Crystal  Symmetry  System  Functional  Remark  ²⁹Si isotropic hyperfine coupling constant [MHz]  Anisotropic ²⁹Si hyperfine constant b (A∥ = a + 2b) [MHz]
diamond cubic Si  Fd-3m  Zn on Si's site next to interstitial Na, charge 0, spin 1/2, about Cs symmetry, nucleus: Si with 4 Si at 2.35 to 2.36 Å, 6.05 Å from the atom with the most spin, mean of 2 alike  r²SCAN on HSE06 geometries  probably depends on the cell's size; the isotropic part lacks core polarization  -8.89  -3.59
4H-SiC  P6_3mc, no. 186  F_C–Al_Si, 4H polytype, charge +1, spin 1/2, on the hexagonal site of Si and the quasi-cubic site of C, about Cs symmetry, nucleus: Si with 4 C at 1.87 to 1.89 Å, 3.08 Å from the atom with the most spin  DD-PBE0 on HSE06 geometries  this charge is never the stable one; the isotropic part lacks core polarization  -25.5  -0.67